First-principles data

crystal & symmetry & method & theoretical widest gap in the density of states around E$_{F}$ [eV] & theoretical electronic gap between occupied and empty levels [eV] \\
\hline
Si$_{4}$Ge$_{3}$Sn & Cmm2 & rSCAN & 0.302 & 0.302 \\